Task: estimate the DFT-r2SCAN result for H3LiRh (space group Pm-3m) (species: H2).
Answer: H2 removal energy averaged over the entire H2 content 1.00 eV per molecule and theoretical gravimetric H2 release capacity 2.68 %